Computed values

Q: What does r²SCAN give for B₃Co₁₀Ge (Fm-3m)?
A: The E_f is -0.08 eV/atom.

Task: estimate the HSE06 result for Sc2Se3 (R-3c).
Answer: theoretical energy gap 1.99 eV
Experiment gives Sc2Se3 (Fddd) a band gap of 2.13 eV.

Task: estimate the r²SCAN result for a (10-12)-oriented surface of ordered Ta₀.₅Nb₀.₅C (P6₃/mmc).
Answer: E_surf 2.60 J m-2

Q: What does r²SCAN give for a (121)-oriented surface of Fe₄Si₂Zr (Pnnm)?
A: The work function Φ is 4.28 eV.

Task: estimate the HSE06 result for O₁₆SbScSn₇Ti₃ (P1).
Answer: theoretical energy gap 1.94 eV

Q: What does the study of a defect (r²SCAN, against HSE06's band edges) give for nitrogen at the oxygen position in coesite (silicon(IV) oxide)?
A: The mid-gap defect formation energy in the most favourable chemical-potential limit is 2.25 eV.

Q: What does r²SCAN give for N₉Si₄Ta₃ (P-6m2)?
A: The average volume per atom is 10.8 Å³/atom.

Task: estimate the r²SCAN result for Al₃AsInSb₃ (Pmc2₁).
Answer: E_f -0.31 eV/atom